r2SCAN gives NpB2C (R-3m) a plasma frequency of 1.63 eV, a rms Fermi velocity of 1.90 ×10⁵ m/s, a resistivity times mean free path of 38.6 ×10⁻¹⁶ Ω m², a lowest plasma frequency of 1.14 eV, a highest plasma frequency of 1.83 eV and a resistivity times mean free path along best axis of 32.2 ×10⁻¹⁶ Ω m².